Computed values

Within HISS, Zn$_2$SnSiAs$_4$ (I$\bar{4}$2m) is found to have a calculated smallest direct gap of 1.159 eV and an orientationally averaged effective hole mass (harmonic average) of 0.173 m0.
MgY$_2$SnO$_6$ (R$\bar{3}$) was studied in DD-RSH-CAM, where its calculated smallest direct gap equals 7.326 eV.
scheelite-type BaWO$_4$ (I4$_1$/a) (+3% biaxial strain in the (001) plane) was studied in LDA, where its calculated smallest direct gap equals 4.529 eV.
Within HSE06, Mg$_2$CdZn$_2$O$_5$ (R$\bar{3}$m) (+0.75% uniaxial strain along [1-100]) is found to have a calculated smallest direct gap of 3.152 eV.